First-principles data

| crystal | system | method | thermal expansion anisotropy (α_max − α_min along the cell axes) from 300 K to 2400 K in MD with a universal potential [ppm/K] |
|---|---|---|---|
| wurtzite-derived beryllium silicon nitride | temperature: 2400 | PET-MAD | 1.4 |